Computed values

F-decorated O vacancy close to the interface of Si4O5N2 on Si(001), d_int = 0.6 Å (in Si, from interface #2) by hybrid DFT (HSE06) (remark: one site in one model; shallow levels aren't counted) => stable charge with the Fermi level at the VBM of Si 1 e, stable charge with the Fermi level at the CBM of Si -1 e